DFT results

monoclinic Sr4ZnCdP2As2 (Pm, No. 6)
functional: HSE06
remark: doubtful: the cell and its end members may not have kept one structure
energy of mixing ΔE_mix (reference states: Sr2ZnPAs and Sr2CdPAs, both in space group P21/m): 12.00 meV per atom